First-principles data

crystal & space group & system & functional & remark & result \\
\hline
monoclinic (P21/c) HfO2 with La on 3.12% of the cation sites, Y on 3.12% of the cation sites and compensating vacancies on 1.56% of the O sites & - & stress-free, one quasi-random Hf30LaYO63 cell & DFT-PBEsol & not checked against measurements & energy relative to the polar orthorhombic Pca2_1 phase -40.9 meV per formula unit \\
amorphous In-Zn oxide (In:Zn = 2:1) & - & In atom (neighbours O at 2.09, 2.14, 2.21 and 2.23 Å; H at 2.14 Å; nearest metal In at 3.17 Å; 1.76 Å from the defect) at an O vacancy with one H 3.1 Å away (charge 0; as H on metal; the missing O was bonded to 3 In and 1 Zn; the metals nearest to the vacant site are In at 1.8 Å, In at 2.2 Å, In at 2.2 Å, In at 3.4 Å and In at 3.5 Å) & LAK on r2SCAN geometries & not checked against measurements; a learned potential made the glass; the structure isn't a minimum in HSE06; the isotropic part lacks core polarization; this form is never the stable one in HSE06 & isotropic hyperfine parameter a for In-115 1250 MHz; A$_{min}$(¹¹⁵In) (hyperfine principal value of smallest magnitude) 1190 MHz; ¹¹⁵In hyperfine interaction along the principal axis of second-strongest coupling 1194 MHz; principal ¹¹⁵In hyperfine coupling constant of greatest magnitude 1366 MHz \\
am-Ga$_2$O$_3$ & - & O atom (bonded to 4 Ga; 3.04 Å from the defect) at interstitial H (charge +1; as a hydroxyl; nearest metals Ga at 2.4 Å, Ga at 2.5 Å, Ga at 2.5 Å, Ga at 2.6 Å and Ga at 3.0 Å) & LAK on r2SCAN geometries & such values missed their lab check; a learned potential made the glass & ¹⁷O C_Q -3.53 MHz \\
titanium tantalum nitride TiTaN$_2$ & I4$_1$/amd & Be dopant on a Ti site, an ordered alloy & DFT (r2SCAN) & not checked against measurements & Be impurity formation energy, referenced to bulk Be and bulk Ti 1.74 eV \\